DFT results

ωB97M-V//ωB97X-D3(BJ) predicts that gaseous AlCl3(thf) (name: trichloro(tetrahydrofuran)aluminium) (remark: the ion is at best metastable) has an Al 3s character of the added electron's orbital in the dissociated anion of 37 %, an Al 3p character of the added electron's orbital in the dissociated anion of 32 %, a Cl 3p character of the added electron's orbital in the dissociated anion of 24 %, an excess-electron orbital weight outside the occupied shells of the isolated atoms (dissociated anion) of 6 % and a ⟨r²⟩^(1/2) of the extra electron's orbital in the dissociated anion of 2.0 Å.
ωB97M-V//ωB97X-D3(BJ) gives gaseous AlCl2(AsH3) (name: (arsine)dichloroaluminium) an Al 3s character of the added electron's orbital in the dissociated anion of 53 %, a Cl 3p character of the added electron's orbital in the dissociated anion of 23 %, an Al 3p character of the added electron's orbital in the dissociated anion of 19 %, an excess-electron orbital weight outside the occupied shells of the isolated atoms (dissociated anion) of 5 % and a ⟨r²⟩^(1/2) of the extra electron's orbital in the dissociated anion of 2.1 Å.